1. non-crystalline InGaZnO₄, In atom (bonded to 5 O; 2.30 Å from the defect) at an O vacancy holding two H (charge +2; as one H on metal and a hydroxyl; the missing O was bonded to 3 In; nearest metals In at 2.0 Å, In at 2.1 Å, In at 2.3 Å, Zn at 3.1 Å and In at 3.2 Å): HSE06 on r2SCAN geometries (remark: such values missed their lab check, which had only other elements; a learned potential made the glass) C_Q(¹¹⁵In) 355 MHz